SevenNet-0 (machine-learned potential) run on ZnCd2WN4 (Pc) finished: volume = 14.8 Å³ per atom
DFT-PBE run on ScInO3 (P63/mmc) finished: lowest optical phonon at the zone centre (negative if imaginary) = 68.04 cm⁻¹
DFT-PBEsol run on ordered InAl0.5Ga0.5O3 (R3), under biaxial strain of +2.4% in the (0001) plane, other dimensions fixed finished: mean distance to the nearest neighbour = 2.011 Å, shortest distance from Ga to its first shell of neighbours = 2.009 Å, longest distance from Ga to its first shell of neighbours = 2.119 Å
DFT-PBEsol run on Li2BeSiO4 (Pc), +2.25% uniaxial strain along [010], other dimensions held finished: energy relative to the unstrained cell = 2.539 meV/atom, uniaxial stress, positive in tension = 4.601 GPa